{"compound": "a Si dangling bond (backed by three C) near the interface of nitrided SiO2 on the polar faces of 4H-SiC", "system": "0.7 Å into the 4H-SiC from interface 1, the Si face, (0001), of 4H-SiC against nitrided SiO2, total charge 0, reaction: Si• + HF → Si-F + H", "method": "RPBE", "remark": "one path at one site in one model; the reactants have a lower arrangement; not checked against measurements", "E_IS relative to neutral DB + HF(g) [eV]": 0.53}